Calculated properties

HSE predicts that Bi adatom on free-standing monolayer black phosphorus (remark: a charge is only barely stable; such values missed their lab check) has an E(0/−) - E_VBM of 1.57 eV, an E_CBM - E(0/−) of 0.03 eV and an ε(0/-1) vs. vacuum of -3.89 eV.

a mean-field microkinetic model on r²SCAN+rVV10//rev-vdW-DF2 (worse than guessing on published processes) predicts that Mo growth on Mo(110) by thermal ALD, half-cycle A: MoO₂Br₂, half-cycle B: H₂ (doses: 10 Pa for 2 s then 100 Pa for 10 s, with 5 s purges) (remark: this model missed its lab check; saturation is unsure, as dense layers rebuild the surface; no growth of Mo; that may be false, as this functional puts deposition too far uphill) has a net Mo deposition per ALD cycle at 200 °C of 0.00 atoms/nm² and a net Mo deposition per ALD cycle at 300 °C of 0.00 atoms/nm².

HSE06-D3(BJ)//r²SCAN+rVV10 predicts that the etch step (*Ge)(*GeH)(*Si)SiF + HF(g) + H2O(g) → (*Ge)(*GeH)SiF2 + *SiH + H2O(g) (HF breaking the Si-Si back bond, with H2O as the proton's relay) on H/Si₀.₅Ge₀.₅(100)-(2×1) at a coverage of one H on each dimer atom (attack on the 2.36 Å bond of Si, initial distances to F, Si, Ge and Ge of 1.61, 2.36, 2.40 and 2.46 Å respectively, 1.22 nm² slab cell) (remark: its k-points omit Γ, so the gap may be too wide; one random arrangement of the alloy) has a computed initial thin-slab band gap including surface states of 2.02 eV, an E_HOMO − E_vac of the slab before reaction of -5.46 eV, a vacuum-aligned LUMO level of the starting slab of -3.44 eV, a computed Eg (thin slab with surface states, after the step, any gaseous product desorbed) of 2.17 eV, a highest occupied orbital energy ε_HOMO of the slab relative to E_vac (post-step, any volatile product removed) of -5.61 eV and an E_LUMO of the reacted slab (E_vac = 0, any gas product removed) of -3.45 eV.

PBEsol ΔSCF on r²SCAN+rVV10 geometries predicts that a surface W atom (bonded to 10 W, and to O of the adsorbate; level with the adsorbate-free surface's top heavy atom; one of 4 alike) beside reacted H2O2 (split into 2 × OH (on W)) on pristine tungsten (110) substrate (adsorbed at an areal density of 0.88/nm²) (remark: its lab check passed, but had no case like this; other products may be lower) has a W 4f7/2 core-level binding energy relative to EF (calibrated against one experimental peak) of 31.29 eV and an EB(W 4f7/2) − EB(substrate W 4f7/2) of -0.10 eV.

transition-state theory on r²SCAN+rVV10 (no better than guessing on published processes) gives the initial uptake of MoCl5 after the inhibitor aniline (100 Pa; a full layer wherever it stays) on pair of bare Co(0001) and, as its reference, amorphous SiO₂ with 4.1 OH/nm² (precursor partial pressure 10 Pa) (remark: this method missed its lab check on sticking probabilities; first steps on ideal surfaces, not a film's selectivity; one patch of a glass that a learned potential made; the slab has a lower form; this approach missed its lab check on selectivity; uptake on Co(0001) may be too high; uptake on SiO2 may be too low) a decadic logarithm of the uptake rate ratio r(Co(0001))/r(SiO₂) at 250 °C of 1.0, a decadic logarithm of the uptake rate ratio r(Co(0001))/r(SiO₂) at 400 °C of 1.8 and a decadic logarithm of the uptake rate ratio r(Co(0001))/r(SiO₂) at 550 °C of 2.2.

harmonic transition-state theory on RPBE//rev-vdW-DF2 gives SiH₃Cl(ads) → SiH₂Cl(ads) + H(ads) on MoSi₂(112) (tetragonal, Si termination, F precoverage 14.5 nm⁻²) (A = 1.24 nm²) (remark: the surface itself rearranges; the layer rearranges into a higher form than its reference, and a lower one may exist; the layer has a lower arrangement that the search missed; may include a further rebuilding of the surface) a log10 of the reverse reaction rate per site in s⁻¹ at unit coverages and 300 °C of 2.3.

RPBE//rev-vdW-DF2 predicts that the reaction Ni(iPr-amd)2* → Ni(iPr-amd)* + iPr-amd* on Ni-terminated δ-Ni2Si(100) (axes b < a < c) (iPr-amd: N,N'-diisopropylacetamidinate) (remark: DFT didn't follow the whole path; the reactant is unbound in this method, so this means little) has an activation energy from the adsorbed reactant of 0.37 eV.

r²SCAN with HSE06 band edges gives As at an interstitial site in beta-gallium oxide (remark: a lower state may be missing; an unsure finite-size correction; the host's gap may be too narrow) an E(5+/3+) - E_VBM of 1.86 eV, an E_CBM - E(5+/3+) of 2.33 eV, an E(3+/+) - E_VBM of 2.85 eV and an E_CBM - E(3+/+) of 1.35 eV.

r²SCAN on HSE06 geometries predicts that Ta at an interstitial site in β-silicon nitride in P6₃/m (charge -2, spin 1/2, about C1 symmetry, nucleus: N with 3 Si at 1.73 to 1.74 Å, 3.4 Å from the atom with the most spin) (remark: a lower, rearranged state exists) has a ¹⁴N quadrupole coupling constant e²qQ/h of -2.35 MHz and a spin density integrated over the atom's Voronoi cell of 0.024 electrons.

DD-r²SCAN predicts that Au at an interstitial site in 4H-silicon carbide (net magnetization 0 μB (q = +1), 1 μB (q = 0), metastable geometry for q = +1) (remark: one charge is never the lowest (negative U); such values missed their lab check) has a vertical luminescence energy for conduction-band electron capture, initial defect charge +1 of 0.66 eV, a vertical absorption energy for exciting an electron from the defect at charge 0 to the conduction band of 2.15 eV, a vertical transition energy for radiative hole capture, initial charge state 0 of 1.36 eV and a Franck-Condon photoionization energy for hole release from charge +1 of 2.84 eV.

optB88-vdW//r²SCAN+rVV10 predicts that the reaction MoO2Cl2 → MoO2Cl* + Cl* at a full inhibitor layer of ethanol (bound by EtOH → C2H5O* + ½ H2; 5.7 per nm²) on clean (0001) surface of ruthenium (supercell area of 1.57 nm²) (remark: not checked against measurements; the inhibitors move aside, over an unknown barrier) has a final-state energy with products adsorbed, relative to reactants at infinite separation of -1.73 eV.

ωB97M-V/SMD//B3LYP-D4 with no outer waters predicts that aqueous [Mn(NH3)6]²⁺ (octahedral, sextet) has a Mn–N(NH₃) WBI of 0.17.

PBEsol ΔSCF on HSE06 geometries predicts that a Si atom (bonded to 1 H at 1.46 Å and 3 O at 1.60 to 1.64 Å; bonded to the added H; 1.0 Å into the amorphous SiO2 from the interface) at interstitial H (charge -1; 2.3 Å into the amorphous SiO2 from the interface) in a stack of a-HfO₂-coated a-SiO₂ (remark: atoms' shifts narrowly missed their lab check; one small model of the interface; the frozen core made Si's shifts 12% too large in test molecules) has a Si 2p core-level shift relative to the same atom in the defect-free structure of -1.29 eV, an initial-state contribution to the Si 2p core-level shift relative to the same atom without the defect of -1.24 eV and a ΔEB^final(Si 2p), screening term only, vs. the same atom without the defect of -0.05 eV.

PBEsol + Landauer transport gives Ru on the Ni site at the (110) twin boundary in MnP-type NiSi (boundary loaded with 2.94 solute atoms per nm²) (remark: the same calculation in r2SCAN missed its lab check on pure metals' clean boundaries; may not be converged) a ΔRA relative to the clean boundary of 0.56 fΩ m², an AR of 1.71 fΩ m², an average reflection probability R of 51.3 % and an areal Landauer conductance of 0.3003 ×10¹⁵ S/m².

RPBE ΔSCF on r²SCAN+rVV10 geometries gives a Cl atom (in Cl4W; bonded to W, and to Ru of the surface) of reacted WCl6 (split into Cl4W (on Al and Ru) and 2 × Cl (on Al and Ru)) on pristine RuAl (110) facet (adsorbed at an areal density of 1.00/nm²) (remark: not checked against measurements; other products may be lower) a ΔBE(Cl 2p3/2) vs. Cl bonded to W in WCl₆(g) (adsorbate-free surface work function Φ added) of -2.20 eV.

HSE06 (partly with r²SCAN force constants) + T-matrix and Boltzmann transport predicts that a F atom occupying a N lattice site in GaN (gallium nitride) (q = +2, defect density 1×10²⁰ cm⁻³, without phonon-carrier scattering) (remark: the same calculation in r2SCAN missed its lab check on dopants that give free carriers; the defect's scattering is probably a little low) has a mean phonon relaxation rate due to defect scattering at 1 THz of 0.056 ns⁻¹, a mean phonon relaxation rate due to defect scattering at 1.5 THz of 0.35 ns⁻¹, a mean phonon relaxation rate due to defect scattering at 2 THz of 1.6 ns⁻¹, a mean phonon relaxation rate due to defect scattering at 3 THz of 76 ns⁻¹, a mean phonon relaxation rate due to defect scattering at 4 THz of 83 ns⁻¹ and a mean phonon relaxation rate due to defect scattering at 6 THz of 73 ns⁻¹.

vdW-DF2 gives H₂O on an otherwise clean Cu(110) surface (coverage 0.93 × 10¹⁴ cm⁻², molecular state) a length of the shortest adsorbate-to-surface O-Cu bond of 2.29 Å.

PBEsol ΔSCF on HSE06 geometries gives the mean line of the regular In atoms inside the In0.5Al0.5As in a stack of In₀.₅Al₀.₅As/In₀.₅Ga₀.₅As(001) with the In₀.₅Al₀.₅As coherently strained to the substrate (remark: one small model of the interface; the alloy is an ordered stand-in; includes this model's interface dipole) a core-level shift (CLS) of In 3d from its mean binding energy at interior sites of the In₀.₅Ga₀.₅As of 0.08 eV.

ωB97M-V without VV10//ωB97X-D3(BJ) predicts that gaseous Ga(NCO)3 (name: tris(isocyanato)gallium) has a permanent dipole moment of 0.03 D.

scalar-relativistic Hartree-Fock predicts that an isolated system of one neutral iron atom and one neutral xenon atom (zero of energy at infinitely separated atoms, lowest electronic state obtained) (remark: not checked against measurements) has a pair potential V(r) at r = 0.7 Å of 674.9 eV, a pair potential V(r) at r = 0.8 Å of 424.0 eV, a pair potential V(r) at r = 0.9 Å of 271.9 eV, a pair potential V(r) at r = 1 Å of 173.1 eV, a pair potential V(r) at r = 1.1 Å of 114.1 eV and a pair potential V(r) at r = 1.2 Å of 77.19 eV.

r²SCAN ΔSCF predicts that an In atom (neighbours O at 2.05, 2.07, 2.13, 2.13 and 2.17 Å; nearest metal Ga at 2.94 Å; 2.67 Å from the defect) at interstitial H (charge +1; as a hydroxyl; nearest metals In at 2.6 Å, In at 2.7 Å, Zn at 2.8 Å, Zn at 3.0 Å and In at 3.1 Å) in low-density amorphous structure of InGaZnO₄ at 5.53 grams per cubic centimetre (remark: not checked against measurements; a learned potential made the glass; without the cell's charged background, about 0.2 eV higher per unit of positive charge) has an In 3d BE shift vs. mean In BE of the defect-free film of 0.26 eV.

ωB97M-V/SMD//B3LYP-D4 gives the first transition state in the aqueous oxidation of the Si-Ge bond of Si(GeH3)(OH)2-GeH3 (a cluster model of SiGe) by ClO⁻ (3 further explicit waters, etchant at 1 mol/L, multistep oxidation; at this point: Si-O forms) (remark: the vibrations don't confirm a saddle) a Si(central)–Ge(leaving) Wiberg index of 0.91, a net atomic charge of the silicon centre from intrinsic atomic orbitals of 1.16 e, an IAO charge on the leaving Ge of 0.17 e and a Wiberg bond index of the forming Si–O bond of 0.13.

r²SCAN + T-matrix and Boltzmann transport predicts that a vanadium atom occupying a Sn lattice site in rutile tin dioxide in P4₂/mnm (q = +1, defect density 1×10²⁰ cm⁻³, without phonon-carrier scattering) (remark: this method missed its lab check on dopants that give free carriers; the change in the bonds probably reaches beyond the atoms calculated) has a mean phonon-defect scattering rate at 1.5 THz (mass perturbation only) of 0.25 ns⁻¹, a mean phonon-defect scattering rate at 2 THz (mass perturbation only) of 0.82 ns⁻¹, a mean phonon-defect scattering rate at 3 THz (mass perturbation only) of 5.0 ns⁻¹, a mean phonon-defect scattering rate at 4 THz (mass perturbation only) of 23 ns⁻¹, a mean phonon-defect scattering rate at 6 THz (mass perturbation only) of 46 ns⁻¹ and a mean phonon-defect scattering rate at 8 THz (mass perturbation only) of 38 ns⁻¹.

r²SCAN+rVV10 gives the band of the antisymmetric deformation of GeH3 bonded to Ge (4 modes per cell) at the reacting site after the step Ge2H6(g) → GeH3* + GeH3* (at the two atoms of one dimer (bare Ge and bare Ge)) on otherwise H-terminated Si(001)-2×1 (simulation cell of 2.4 nm²) (remark: the product may have lower forms) a harmonic band position averaged over modes with intensities as weights of 875 cm^-1 and a harmonic frequency ω of the deuterated analog (D for H) of 622 cm^-1.

PBE0-D3(BJ)//ωB97X-D3(BJ) predicts that the gas-phase electron-impact dissociative ionization SnOCl + e⁻ → Cl⁺ + SnO + 2e⁻ (remark: not checked against measurements) has a thermochemical threshold at 0 K of 15.07 eV.

optB86b-vdW gives a 5-layer stack of InSe in AbbA CaaC AbbA CaaC AbbA stacking (sites lettered from the bottom, anions in capitals) (remark: not checked against measurements) an electrostatic potential offset of layer 2 relative to layer 1 (averaged over each layer's atoms, layers labelled from the bottom) of 30.6 mV, an electrostatic potential offset of layer 3 relative to layer 2 (averaged over each layer's atoms, layers labelled from the bottom) of -9.3 mV, an electrostatic potential offset of layer 4 relative to layer 3 (averaged over each layer's atoms, layers labelled from the bottom) of 9.3 mV and an electrostatic potential offset of layer 5 relative to layer 4 (averaged over each layer's atoms, layers labelled from the bottom) of -30.6 mV.

RPBE ΔSCF on r²SCAN+rVV10 geometries predicts that a surface Ir atom (bonded to 9 Ir, and to C of the adsorbate; 1.2 Å below the adsorbate-free surface's top heavy atom; one of 2 alike) beside reacted Mo(CO)6 (split into C5MoO5 (on Ir and O) and CO (on Ir)) on p(2×2)-O/Ir(111) (0.25 ML, fcc hollow) (adsorbed at an areal density of 0.98/nm²) (remark: its lab check passed, but had no case like this; other products may be lower) has an Ir 4f7/2 core-level binding energy relative to EF (calibrated against one experimental peak) of 60.40 eV and an EB(Ir 4f7/2) − EB(substrate Ir 4f7/2) of -0.41 eV.

LAK on r²SCAN geometries predicts that an In atom (bonded to 6 O; 3.62 Å from the defect) at an O vacancy holding one H (charge -1; as H on metal; the missing O was bonded to 3 In and 1 Ga; nearest metals Ga at 1.3 Å, In at 1.7 Å, In at 2.6 Å, In at 2.6 Å and In at 3.7 Å) in amorphous oxide of In and Ga in the atomic ratio 3:1 (remark: such values missed their lab check, which had only other elements; a learned potential made the glass; metals trap two of the electrons, and in HSE06 such forms are almost never as stable as charge +1) has a nuclear quadrupole interaction constant C_Q(¹¹⁵In) of -121 MHz.

ωB97M-V//ωB97X-D3(BJ) predicts that gaseous Al(vinyl)2 (name: divinylaluminium) has an RMS radius of the excess-electron orbital in the relaxed anion of 2.1 Å.

r²SCAN + a Boltzmann size-effect model gives B2 IrAl in Pm-3m ((111) top surface, current in that plane and perpendicular to [10-1], single crystal with fully diffuse surfaces) (remark: not checked against measurements; its bulk resistivity comes from a calculation that missed its lab check) a thin-film resistivity at 295 K and 5 nm thickness of 25.8 micro-ohm cm, a thin-film resistivity at 295 K and 10 nm thickness of 16.4 micro-ohm cm and a thin-film resistivity at 295 K and 20 nm thickness of 10.8 micro-ohm cm.

HSE06-D3(BJ)//r²SCAN+rVV10 gives the reaction O-H* + MoO2Cl2 → O-MoO2Cl* + HCl at a full inhibitor layer of aniline (bound by aniline + OH* → C6H6N* + H2O; 2.7 per nm²), less one molecule per cell, on a-MoO₃ surface (4.1 OH nm⁻²) representing the native oxide of molybdenum (supercell area of 1.46 nm²) (remark: not checked against measurements; a structure isn't fully relaxed; one patch of a glass that a learned potential made) a final-state energy with products adsorbed, relative to reactants at infinite separation of -0.59 eV.

ωB97X-D3(BJ) gives gaseous Sn(OH)(OiPr) (name: hydroxo(isopropoxo)tin) a net Hirshfeld charge on the Sn atom of 0.50 e, a sum of Hirshfeld atomic charges over the OH ligand of -0.25 e and a net charge on the O-i-Pr group from Hirshfeld population analysis of -0.25 e.